{"formula": "Pr₂Ta₂O₇Cl₂", "sg": "C2/m", "xc": "HSE06", "remark": "4f levels left out", "calculated least direct gap [eV]": 4.78}
{"formula": "HfZrNi", "sg": "Pnma", "xc": "r2SCAN", "formation energy [eV per atom]": -0.30}
{"formula": "Rb₂SrOs₂O₇", "sg": "I4/mmm", "xc": "r2SCAN", "density [g/cm³]": 7.30, "cohesive energy [eV/atom]": 5.02}
{"formula": "Zn₄B₆O₁₃", "sg": "I4̄3m", "xc": "r2SCAN", "net magnetic moment [μB per atom]": 0.00}
{"formula": "K2CuAlC6", "sg": "Imma", "xc": "HSE06", "calculated band gap [eV]": 4.01}
{"formula": "ScCrV₂O₆", "sg": "P1", "xc": "r²SCAN+U", "net magnetic moment [μB per atom]": 0.00}
{"formula": "Ba2CoUO6", "sg": "Fm-3m", "xc": "r²SCAN+U", "formation energy [eV per atom]": -2.95}
{"formula": "Zr6PbBi", "sg": "P-4m2", "xc": "r2SCAN", "density [g/cm³]": 8.70, "energy above competing phases [meV/atom]": 36, "cohesive energy [eV/atom]": 5.16, "states at Fermi level [per eV per atom]": 1.30}
{"formula": "MnOsF₇", "sg": "P3m1", "xc": "r²SCAN+U", "largest atomic moment [μB]": 4.19, "magnetisation [T]": 0.16, "lead of parallel spins over the best other order [meV per magnetic atom]": -41}
{"formula": "Mn₂SnSe₃S", "sg": "Amm2", "xc": "r2SCAN", "largest altermagnetic splitting [eV]": 0.30, "mean altermagnetic splitting [eV]": 0.060, "lead of the best altermagnetic order over the best other [meV per magnetic atom]": 4.6}
{"formula": "OsN₂Br₂", "sg": "Immm", "xc": "rev-vdW-DF2", "volume [Å³ per atom]": 20.7}
{"formula": "CuCr2S4", "sg": "C2/m", "xc": "PBE", "formation energy [eV per atom]": -0.56}
{"formula": "BaAg₂SnS₄", "sg": "I222", "xc": "DD-r²SCANH with spin-orbit coupling", "excess of the least direct gap over the band gap by DD-r2SCANH [eV]": 0.61}
{"formula": "Hg5O3Br", "sg": "P-1", "xc": "r²SCAN+rVV10", "formation energy [eV per atom]": -0.37}
{"formula": "LiCaPO₄ (lithium calcium phosphate)", "sg": "P31c", "xc": "r2SCAN", "net magnetic moment [μB per atom]": 0.00}
{"formula": "MnFeBO₄", "sg": "Pnma", "xc": "HSE06", "calculated band gap [eV]": 2.16}